Computed values

Crystal  Space group  System  Theory  Remark  Principal ¹⁷O hyperfine value (smallest in size) [MHz]  Principal ¹⁷O hyperfine value (middle in size) [MHz]  Principal ¹⁷O hyperfine value (largest in size) [MHz]  Core-polarization part of the isotropic ¹⁷O hyperfine coupling [MHz]
monoclinic HfO2  P21/c  S on O's site next to Ta on Hf's site, charge 0, spin 1/2, on the O site with 3 Hf at a mean 2.08 Å, about C1 symmetry, nucleus: O with 1 Ta at 2.11 Å and 3 Hf at 2.15 to 2.24 Å, 2.11 Å from the atom with the most spin  HSE06  -  2.37  2.69  -6.63  0.97
theta-Al2O3  C2/m  Mg on Al's site next to interstitial H, charge -1, spin 1/2, on the Al site with 6 O at a mean 1.93 Å, about C1 symmetry, nucleus: O with 1 H at 1.43 Å, 2 Al at 1.75 to 1.87 Å and 1 Mg at 2.06 Å, 1.43 Å from the atom with the most spin  HSE06  this charge is never the stable one  -139  -139  -244  27.3